| Crystal | Case | Theory | Remark | Infrared intensity gained (per cell, as that of one line of the same height) [km/mol] |
|---|---|---|---|---|
| (101) surface of α-cristobalite SiO2 with 4.9 Q³ silanols/nm² | gain peak (mostly the O-C stretch of CH3 bonded to O) in the infrared difference spectrum (after less before, reacting groups only, field normal to the surface, 20 cm-1 line width) of the step O-H* + Hf(OMe)4 → O-Hf(OMe)3* + MeOH, in-plane cell area of 1.6 nm² | r2SCAN+rVV10 | not checked against measurements; the product may have lower forms | 170 |
| Cl/Si(001)-(2×1) | gain peak (mostly the symmetric Ge-H stretch of GeH3 bonded to Ge) in the infrared difference spectrum (after less before, reacting groups only, field normal to the surface, 20 cm-1 line width) of the step GeH4(g) + Cl* → GeH3* + HCl(g) (at a surface Ge atom next to Si), in-plane cell area of 2.4 nm² | r2SCAN+rVV10 | not checked against measurements; this method's intensities are noisy on Si and Ge, and weak ones by twofold or more; the product may have lower forms | 16 |